Simulation summary

NbFeRuAl in F$\bar{4}$3m; r²SCAN shifted to the HSE06 gap; direct contribution to the absorption coefficient at 589 nm 34 per μm; ideal solar cell efficiency η (thickness L = 0.5 μm, direct absorption) 24.4 %
AcAs in Fm$\bar{3}$m; r²SCAN+rVV10 shifted to the HSE06 gap; direct contribution to the absorption coefficient at 589 nm 22 per μm; ideal solar cell efficiency η (thickness L = 0.5 μm, direct absorption) 9.4 %